DFT-PBEsol run on La₃Sc₃Tl₂C₂ in No. 115, +3% (001) biaxial strain, out-of-plane dimension fixed finished: E(ε) − E(0) = 18.69 meV atom⁻¹, mean biaxial stress (tension positive) = 4.205 GPa
DFT-PBE run on ordered KTa₀.₅Nb₀.₅O₃ in No. 99, uniaxial strain ε = +1.5% along [100] finished: E(ε) − E(0) = 2.790 meV atom⁻¹, uniaxial stress σ (positive in tension) = 4.654 GPa